DFT results

an O vacancy near the interface of amorphous Al2O3 on amorphous InGaZnO4, 2.4 Å into the amorphous InGaZnO4 from interface 1, total charge +2, reaction: H in the O vacancy + H on a nearby anion → the vacancy + H2; HISS (remark: one path at one site in one model; the reactants have a lower arrangement; not checked against measurements); E_TS − E_IS 1.26 eV; reaction energy 0.92 eV
V_O–H complex with a single H in low-density a-InGaZnO₄ (density 5.24 g/cm³); HISS (remark: a learned potential made the glass; not checked against measurements; some of its traps are shallow in r2SCAN, and may ionise in a larger cell); standard deviation of the (+1/-1) charge transition level over sites 0.28 eV; σ of ε(+1/-1) over sites, after any downhill hop at each charge 0.29 eV
gaseous TiOF, name: fluorooxotitanium; ωB97M-V//ωB97X-D3(BJ) (remark: a ground state's spin is unsure); change in anion energy upon geometry optimization from the neutral structure -0.08 eV
HfRh₃ (No. 221), monocrystalline with (001) top facet, current flow along [100], zero surface specularity; r2SCAN + a Boltzmann size-effect model (remark: not checked against measurements; its bulk resistivity comes from a calculation that missed its lab check); electrical resistivity as a 5 nm thin film at 295 K 17.7 uOhm cm; electrical resistivity as a 10 nm thin film at 295 K 14.5 uOhm cm; electrical resistivity as a 20 nm thin film at 295 K 12.8 uOhm cm